First-principles data

When MgZrPt2 (Fm-3m) is calculated with r²SCAN, the reflectance at 450 nm is 37 %, the reflectance at 550 nm is 36 %, the reflectance at 633 nm is 52 % and the reflectance at 650 nm is 57 %. We ran r²SCAN on Hf3ZrAs2P2 (P3m1) and found that its reflectance at 450 nm is 44 %, its reflectance at 550 nm is 47 %, its reflectance at 633 nm is 48 % and its reflectance at 650 nm is 49 %. We ran r²SCAN on Ru2Rh3Pt3 (Immm) and found that its reflectance at 450 nm is 75 %, its reflectance at 550 nm is 78 %, its reflectance at 633 nm is 79 % and its reflectance at 650 nm is 80 %. We ran r²SCAN on rock-salt GaTe (Fm-3m) and found that its reflectance at 450 nm is 55 %, its reflectance at 550 nm is 64 %, its reflectance at 633 nm is 51 % and its reflectance at 650 nm is 48 %. We ran r2SCAN+rVV10 on AuTa2S6 (C2/m) and found that its reflectance at 450 nm is 36 %, its reflectance at 550 nm is 33 %, its reflectance at 633 nm is 28 % and its reflectance at 650 nm is 27 %. When Mg8PtGa2 (C2/m) is calculated with r²SCAN, the reflectance at 450 nm is 74 %, the reflectance at 550 nm is 73 %, the reflectance at 633 nm is 71 % and the reflectance at 650 nm is 71 %. We ran r²SCAN on Hf3Ni2Zn3 (P-62m) and found that its reflectance at 450 nm is 52 %, its reflectance at 550 nm is 54 %, its reflectance at 633 nm is 58 % and its reflectance at 650 nm is 58 %. When La4Rh2Ag5 (P2/m) is calculated with r²SCAN, the reflectance at 450 nm is 47 %, the reflectance at 550 nm is 51 %, the reflectance at 633 nm is 55 % and the reflectance at 650 nm is 56 %. When Ti2V2W3 (R-3m) is calculated with r²SCAN, the reflectance at 450 nm is 50 %, the reflectance at 550 nm is 51 %, the reflectance at 633 nm is 54 % and the reflectance at 650 nm is 55 %. We ran r²SCAN on Pt9AgSn2 (P4/mmm) and found that its reflectance at 450 nm is 57 %, its reflectance at 550 nm is 66 %, its reflectance at 633 nm is 67 % and its reflectance at 650 nm is 67 %. We ran r²SCAN on La2AgZn4Al3 (P-4m2) and found that its reflectance at 450 nm is 55 %, its reflectance at 550 nm is 57 %, its reflectance at 633 nm is 57 % and its reflectance at 650 nm is 57 %. When Hf2Ni6Ga (P-3m1) is calculated with r²SCAN, the reflectance at 450 nm is 56 %, the reflectance at 550 nm is 60 %, the reflectance at 633 nm is 61 % and the reflectance at 650 nm is 62 %. We ran r2SCAN+rVV10 on BaCuTe2Se4 (I-42m) and found that its reflectance at 450 nm is 30 %, its reflectance at 550 nm is 32 %, its reflectance at 633 nm is 38 % and its reflectance at 650 nm is 39 %. We ran r²SCAN on Cs2CdF5 (P4/mmm) and found that its reflectance at 450 nm is 53 %, its reflectance at 550 nm is 16 %, its reflectance at 633 nm is 6 % and its reflectance at 650 nm is 5 %. We ran r²SCAN on ScPtSi (Pnma) and found that its reflectance at 450 nm is 42 %, its reflectance at 550 nm is 42 %, its reflectance at 633 nm is 48 % and its reflectance at 650 nm is 49 %. We ran r²SCAN on CaLaAg2 (P4/mmm) and found that its reflectance at 450 nm is 43 %, its reflectance at 550 nm is 50 %, its reflectance at 633 nm is 57 % and its reflectance at 650 nm is 59 %.